compound; space group; case; functional; E_strain [meV/atom]; uniaxial stress σ (positive in tension) [GPa]
tetragonal TaNbMn2Ni4; P4/mmm, no. 123; +1% [001] uniaxial strain, lateral dimensions fixed; MACE-MPA-0 (machine-learned potential); 1.237; 3.009